Simulation summary

wurtzite GaN, Ga-site Mg (MgGa), charge 0, spin 1/2, about C1 symmetry, nucleus: Ga with 4 N at 1.91 to 1.96 Å, 1.91 Å from the atom with the most spin, mean of 2 alike, the higher in isotropic coupling's size of 2 such / DD-PBE0 on HSE06 geometries (remark: may not be the lowest state of this charge; the cell is far too small for this state; the isotropic part lacks core polarization) / isotropic hyperfine parameter a(⁶⁹Ga): -32.0 MHz / Ga-69 dipolar hyperfine constant A_dip (A∥ = A_iso + 2A_dip): 1.36 MHz
beta-Ga2O3 [C2/m], F on O's site next to a vacancy of Ga, charge -1, spin 1/2, on the Ga site with 4 O at a mean 1.84 Å and the O site with 3 Ga at a mean 1.91 Å, about Cs symmetry, nucleus: Ga with 4 O at 1.82 to 1.86 Å, 4.28 Å from the atom with the most spin / PBEsol on HSE06 geometries (remark: the isotropic part lacks core polarization) / isotropic hyperfine parameter a(⁶⁹Ga): -7.59 MHz / Ga-69 dipolar hyperfine constant A_dip (A∥ = A_iso + 2A_dip): 0.49 MHz